When a vacancy on the sodium sublattice in CsNaTiO$_3$ in Cmcm is calculated with DD-RSH-CAM (remark: further charges may be stable), the (+/0) charge transition level above the VBM is 1.86 eV and the (+/0) charge transition level below the CBM is 5.34 eV.

We ran r2SCAN with HSE06 band edges on a gallium interstitial in NaGaO$_2$ in Pna2$_1$ (remark: further charges may be stable) and found that its (3+/+) charge transition level above the VBM is 2.70 eV and its (3+/+) charge transition level below the CBM is 1.96 eV.

When V on Mg's site in Ca4MgSi2N6 in Fddd is calculated with r2SCAN with HSE06 band edges, the (3+/2+) charge transition level above the VBM is 0.02 eV and the (3+/2+) charge transition level below the CBM is 3.63 eV.

When an aluminum interstitial in ordered Ga$_{0.5}$Al$_{0.5}$N in Pmc2$_1$ is calculated with hybrid DFT (HSE06), the (3+/+) charge transition level above the VBM is 2.64 eV, the (3+/+) charge transition level below the CBM is 1.74 eV, the (+/0) charge transition level above the VBM is 3.86 eV, the (+/0) charge transition level below the CBM is 0.51 eV, the (0/-) charge transition level above the VBM is 4.04 eV and the (0/-) charge transition level below the CBM is 0.34 eV.

When Cu on Al's site in amorphous AlN (mean over sites) is calculated with DFT (r2SCAN) (remark: the same calculation in HSE06 failed its lab check in oxides; a learned potential made the glass), the (-/2-) charge transition level above the VBM is 1.82 eV.

When interstitial O in gamma-Y2Si2O7 in P21/c is calculated with r2SCAN with HSE06 band edges, the (2+/+) charge transition level above the VBM is 0.89 eV.

When chromium on the indium site in Ag$_2$InAlSe$_4$ in I$\bar{4}$ is calculated with DD-RSH-CAM, the (0/-) charge transition level above the VBM is 0.83 eV and the (0/-) charge transition level below the CBM is 1.27 eV.

When lithium on the cadmium site in Cd$_5$OS$_4$ in I$\bar{4}$m2 (site 4e at 0 0 0.22) is calculated with hybrid DFT (HSE06) (remark: further charges may be stable), the (0/-) charge transition level above the VBM is 0.53 eV and the (0/-) charge transition level below the CBM is 1.21 eV.

We ran r2SCAN with HSE06 band edges on interstitial Zn in MgZnO2 in Pmc21 (remark: further charges may be stable) and found that its (2+/+) charge transition level above the VBM is 3.56 eV, its (2+/+) charge transition level below the CBM is 0.30 eV, its (+/0) charge transition level above the VBM is 3.57 eV and its (+/0) charge transition level below the CBM is 0.29 eV.

We ran r2SCAN with HSE06 band edges on V on Bi's site in tetragonal zircon BiVO4 in I41/amd and found that its (2+/+) charge transition level above the VBM is 1.43 eV, its (2+/+) charge transition level below the CBM is 2.31 eV, its (+/0) charge transition level above the VBM is 1.95 eV, its (+/0) charge transition level below the CBM is 1.79 eV, its (0/-) charge transition level above the VBM is 2.78 eV and its (0/-) charge transition level below the CBM is 0.96 eV.

When a vacancy on the tin sublattice in MgCdSn$_2$As$_4$ in I$\bar{4}$ (site 2d at 0 0.5 0.75) is calculated with hybrid DFT (HSE06) (remark: further charges may be stable), the (2+/0) charge transition level above the VBM is 0.20 eV and the (2+/0) charge transition level below the CBM is 0.64 eV.

We ran hybrid DFT (HSE06) on tungsten on the germanium site in zinc-blende Ge$_{0.5}$Si$_{0.5}$ in F$\bar{4}$3m and found that its (0/-) charge transition level above the VBM is 0.78 eV and its (0/-) charge transition level below the CBM is 0.32 eV.

We ran hybrid DFT (HSE06) on a vacancy on the gold sublattice in BaSr$_4$Au$_2$O$_8$ in I4/mmm (remark: further charges may be stable) and found that its (2+/+) charge transition level above the VBM is 1.15 eV, its (2+/+) charge transition level below the CBM is 1.87 eV, its (+/-) charge transition level above the VBM is 1.25 eV and its (+/-) charge transition level below the CBM is 1.77 eV.

When oxygen on the fluorine site in CsBF$_4$ in Pnma (site 4c at 0.12 0.25 0.56) is calculated with r2SCAN with HSE06 band edges, the (2+/+) charge transition level above the VBM is 0.76 eV.

We ran DD-RSH-CAM on Zn vacancy in Sr2ZnSbP in P21/m (remark: further charges may be stable) and found that its (2+/0) charge transition level above the VBM is 0.15 eV, its (2+/0) charge transition level below the CBM is 0.98 eV, its (0/2-) charge transition level above the VBM is 0.54 eV and its (0/2-) charge transition level below the CBM is 0.59 eV.

When Al on La's site in rhombohedral LaAlO3 in R-3c is calculated with DD-RSH-CAM, the (0/2-) charge transition level above the VBM is 5.68 eV and the (0/2-) charge transition level below the CBM is 0.78 eV.

When Sn vacancy in Ca2Sn in Pnma is calculated with hybrid DFT (HSE06) (remark: further charges may be stable), the (2+/+) charge transition level above the VBM is 0.12 eV, the (2+/+) charge transition level below the CBM is 0.28 eV, the (+/0) charge transition level above the VBM is 0.35 eV and the (+/0) charge transition level below the CBM is 0.04 eV.

We ran DD-RSH-CAM on niobium on the indium site in InAs and found that its (2+/+) charge transition level above the VBM is 0.05 eV, its (2+/+) charge transition level below the CBM is 0.42 eV, its (+/0) charge transition level above the VBM is 0.33 eV and its (+/0) charge transition level below the CBM is 0.14 eV.

We ran hybrid DFT (HSE06) on F on Te's site in TiGeTe6 in C2/m (site 4i at 0.35 0 0.98) (remark: further charges may be stable) and found that its (+/-) charge transition level above the VBM is 0.37 eV and its (+/-) charge transition level below the CBM is 0.19 eV.

When a vacancy on the gallium sublattice in GaAl$_2$P$_3$ in Cc is calculated with hybrid DFT (HSE06) (remark: further charges may be stable), the (3+/+) charge transition level above the VBM is 0.55 eV, the (3+/+) charge transition level below the CBM is 1.74 eV, the (+/-) charge transition level above the VBM is 1.21 eV, the (+/-) charge transition level below the CBM is 1.08 eV, the (-/2-) charge transition level above the VBM is 1.24 eV and the (-/2-) charge transition level below the CBM is 1.05 eV.

When manganese on the aluminum site in AgAlO$_2$ in Pna2$_1$ is calculated with r2SCAN with HSE06 band edges (remark: further charges may be stable), the (2+/+) charge transition level above the VBM is 0.75 eV and the (+/0) charge transition level below the CBM is 0.76 eV.

We ran hybrid DFT (HSE06) on a vacancy on the bismuth sublattice in Zr$_2$Pt$_2$GaBi in I$\bar{4}$2d and found that its (2-/3-) charge transition level above the VBM is 1.15 eV and its (2-/3-) charge transition level below the CBM is 0.10 eV.

We ran r2SCAN with HSE06 band edges on a vacancy on the calcium sublattice in Ca$_2$Ge$_3$O$_8$ in C2/m (remark: further charges may be stable) and found that its (3+/2+) charge transition level above the VBM is 0.62 eV and its (3+/2+) charge transition level below the CBM is 4.44 eV.

When vanadium on the yttrium site in YBi(PO$_4$)$_2$ in I$\bar{4}$m2 is calculated with r2SCAN with HSE06 band edges (remark: further charges may be stable), the (2+/+) charge transition level above the VBM is 0.15 eV, the (2+/+) charge transition level below the CBM is 6.09 eV, the (+/0) charge transition level above the VBM is 1.28 eV, the (+/0) charge transition level below the CBM is 4.96 eV, the (0/-) charge transition level above the VBM is 2.98 eV and the (0/-) charge transition level below the CBM is 3.26 eV.